DFT results

* Zn3S2Se (Cm), P at the Se position (PSe) (site 2 of 2), 1/6 substitution: DFT-PBE (remark: doubtful) net spin moment of the cell 0.241 μB, largest spin moment on one atom 0.045 μB
* GeSi3O8 (C2), N at the O position (NO) (site 2 of 4), 12.5% N substitution: r2SCAN+D3(BJ) net spin moment of the cell 1 μB, largest spin moment on one atom 0.600 μB
* KZnAs (P6_3/mmc), neutral vacant As site (VAs), 24-atom host supercell: PBE+D3 (remark: doubtful) net spin moment of the cell 0.454 μB, largest spin moment on one atom 0.035 μB
* half-Heusler TaRuSb, neutral native Ta interstitial (Ta_i), 24-atom host supercell: DFT-PBE (remark: doubtful: the moment doesn't fit the electron count, so bands are partly filled on this k-mesh) net spin moment of the cell 1.222 μB, largest spin moment on one atom 0.344 μB
* YNbO4 (P2/c), neutral vacant Nb site (VNb), 24-atom host supercell: DFT (r2SCAN) net spin moment of the cell 5 μB, largest spin moment on one atom 0.883 μB
* MgZnSiO4 (Imma), neutral Si vacancy, 28-atom cell: DFT-PBEsol net spin moment of the cell 4 μB, largest spin moment on one atom 0.626 μB
* Ni3Zn2O8 (P63mc), neutral Ni-on-Zn antisite (6-fold site), 26-atom cell: DFT-PBE net spin moment of the cell 1.998 μB, largest spin moment on one atom 1.084 μB
* B2PN (P-4m2), Si at the B position (SiB), 6.25% Si substitution: DFT-PBE (remark: doubtful) net spin moment of the cell 0.181 μB, largest spin moment on one atom 0.012 μB
* CuCrSnS4 (Imma), Hf at the Sn position (HfSn), 1/4 substitution: PBEsol+U net spin moment of the cell 0.001 μB, largest spin moment on one atom 3.103 μB
* MgZnW2O8 (P2), F at the O position (FO) (site 3 of 4), 1/16 substitution: DFT-PBE net spin moment of the cell 1 μB, largest spin moment on one atom 0.649 μB
* Ga3Al3P5As (Pmm2), Si at the P position (SiP) (site 1 of 3), 1/10 substitution: DFT-PBE (remark: doubtful) net spin moment of the cell 0.436 μB, largest spin moment on one atom 0.054 μB
* InGa5Al2Se8 (P3m1), Cl at the Se position (ClSe) (site 2 of 8), 4.17% Cl substitution: r2SCAN+D4 (remark: doubtful) net spin moment of the cell 0.499 μB, largest spin moment on one atom 0.040 μB
* Al3PAsSb (P3m1), Si at the Al position (SiAl) (next to 3 As and 1 Sb), 8.33% Si substitution: DFT (LDA) (remark: doubtful) net spin moment of the cell 0.439 μB, largest spin moment on one atom 0.085 μB
* Li2CuO2 (Immm), F at the O position (FO), 25% F substitution: DFT (r2SCAN) net spin moment of the cell 1 μB, largest spin moment on one atom 0.350 μB
* rhombohedral BiFeO3, Co at the Fe position (CoFe), 1/6 substitution: DFT (r2SCAN) net spin moment of the cell 1 μB, largest spin moment on one atom 3.746 μB
* Sn3Si3N8 (P-6), neutral vacant N site (VN) (next to 3 Sn), 28-atom host supercell: DFT (LDA) (remark: doubtful) net spin moment of the cell 1 μB, largest spin moment on one atom 0.201 μB
* B6As (R-3m), neutral As vacancy, 56-atom cell: DFT-PBEsol net spin moment of the cell 0.926 μB, largest spin moment on one atom 0.210 μB
* monoclinic ZrO2 (P21/c), Nb substituting for Zr, 1 in 8: DFT (LDA) net spin moment of the cell 1 μB, largest spin moment on one atom 0.553 μB
* W3MoS8 (Imm2), neutral vacant W site (VW) (site 1 of 2), 24-atom host supercell: DFT (LDA) (remark: doubtful: the moment doesn't fit the electron count, so bands are partly filled on this k-mesh) net spin moment of the cell 0.860 μB, largest spin moment on one atom 0.173 μB
* beta-Si3N4 (P6_3/m), neutral native N interstitial (N_i), 28-atom host supercell: SCAN net spin moment of the cell 1 μB, largest spin moment on one atom 0.517 μB
* LiNbO3-type MgSiO3, neutral vacant Si site (VSi), 40-atom host supercell: PBE+D3(BJ) net spin moment of the cell 4.001 μB, largest spin moment on one atom 0.400 μB
* beta-Ge3N4, neutral native Ge interstitial (Ge_i), 42-atom host supercell: DFT-PBE (remark: doubtful: the moment doesn't fit the electron count, so bands are partly filled on this k-mesh) net spin moment of the cell 0.778 μB, largest spin moment on one atom 0.144 μB
* rock-salt LiBr (Fm-3m), Mn at the Li position (MnLi), 12.5% Mn substitution: PBE+U net spin moment of the cell 5.969 μB, largest spin moment on one atom 4.960 μB
* CuFeTi2O6 (R3), neutral vacant Cu site (VCu), 40-atom host supercell: DFT-PBEsol net spin moment of the cell 19 μB, largest spin moment on one atom 3.640 μB
* GaAlO3 (Cm), N at the O position (NO) (next to 3 Ga), 5.56% N substitution: DFT (LDA) net spin moment of the cell 1 μB, largest spin moment on one atom 0.705 μB
* A-type La2O3, neutral native La interstitial (La_i), 30-atom host supercell: DFT-PBEsol (remark: doubtful) net spin moment of the cell 0.321 μB, largest spin moment on one atom 0.073 μB
* ScCu2GaO4 (P-3m1), Cd substituting for Ga, 1 in 4: r2SCAN+D3(BJ) net spin moment of the cell 1 μB, largest spin moment on one atom 0.115 μB
* Mo2SSe2Te (P3m1), neutral Mo-on-S antisite, 24-atom cell: DFT (LDA) net spin moment of the cell 2 μB, largest spin moment on one atom 1.288 μB
* Cd2SSe (P-4m2), Mn at the Cd position (MnCd), 6.25% Mn substitution: DFT-PBEsol net spin moment of the cell 5 μB, largest spin moment on one atom 3.996 μB
* In3GaSe3S (P3m1), Br at the Se position (BrSe) (site 2 of 3), (0001) biaxial strain ε∥ = -1.5% (ordered-cell indexing), 1 of 12 sublattice sites: revTPSS (remark: doubtful: the moment doesn't fit the electron count, so bands are partly filled on this k-mesh) net spin moment of the cell 0.556 μB, largest spin moment on one atom 0.049 μB
* Na6Cl5Br (P2/m), Pb at the Na position (PbNa) (site 1 of 4), 1/12 substitution: DFT-PBE net spin moment of the cell 0.999 μB, largest spin moment on one atom 0.318 μB
* Cu2ZnSnS4 (I-4), neutral Zn-on-Sn antisite, 32-atom cell: DFT-PBEsol (remark: doubtful) net spin moment of the cell 0.138 μB, largest spin moment on one atom 0.012 μB